First-principles data

Calculations on NbPtAl in F-43m, No. 216 (temperature: 300) with a constant relaxation time in r2SCAN with spin-orbit coupling yield a Seebeck coefficient without doping at 300 K of -64 μV/K.